With DFT-r2SCAN, we obtain for the (101) surface plane of tetragonal La4YGa5 intermetallic (No. 123) (14.4 Å slab) (remark: doubtful) a density of states within about 0.2 eV of the Fermi level of 0.573 states/eV per atom. With DFT-r2SCAN, we obtain for the (110) surface of Mg2PdBi (P4/mmm) (4.6 Å film) a work function of 3.90 eV. Calculations on NiSn2 (Fm-3m) with DFT-PBEsol (remark: doubtful: the k-mesh, or the interpolation on it, may be too coarse) yield a bulk modulus of 94 GPa. With TM, we obtain for the Hg_Ga defect (site 4 of 6) in monoclinic Al1 As1 Ga3 N3 (No. 6) (1 out of 12) a density of states within about 0.4 eV of the Fermi level of 0.047 states/eV per atom. Calculations on cubic copper nickel telluride (Cu3NiTe4) (No. 215) with MACE-MPA-0 (machine-learned potential) yield a longitudinal speed of sound in a polycrystal of 2.244 km/s, a transverse speed of sound in a polycrystal of 1.260 km/s and an elastic Debye temperature of 141.8 K. Calculations on the Cu_Rh defect in triclinic Rh2Pd13 intermetallic (No. 2) (1 out of 4) with DFT-r2SCAN (remark: doubtful: the run may have ended in a false, metastable or unconverged electronic or spin state) yield a density of states within about 0.4 eV of the Fermi level of 1.565 states/eV per atom. Calculations on the Al_As^× defect (next to 2 Al and 2 Ga) in orthorhombic ordered Ga0.75Al0.25As (No. 25) (pure-element reservoirs, 32-atom supercell) with DFT-PBEsol yield a formation energy of 3.12 eV. Calculations on the Va_Y^× defect in tetragonal yttrium cobalt silicide (YCoSi) (No. 129) (cell size N_atoms = 24) with DFT-HSE06 yield a density of states within about 0.4 eV of the Fermi level of 0.323 states/eV per atom. Experimentally, ZnTe (F-43m) has a surface energy of 0.56 J/m² ((110) face, fracture energy, fracture experiments). Calculations on the (001) surface plane of orthorhombic zinc telluride (No. 59) (8.6 Å slab) with DFT-r2SCAN yield a surface energy of 0.83 J/m2. With r²SCAN+D3(BJ), we obtain for the (100) surface plane of tetragonal scandium indium aluminum nitride (ScIn2AlN4) (No. 82) (9.6 Å slab) a theoretical band gap of 0.36 eV. With DFT-r2SCAN, we obtain for the (101) surface plane of tetragonal Ir8Pt intermetallic (No. 139) (13.9 Å slab) a work function of 5.29 eV. With DFT-PBEsol, we obtain for the (100) surface plane of tetragonal Al1 As3 B2 (No. 119) (8.9 Å slab) a surface energy of 1.02 J/m2.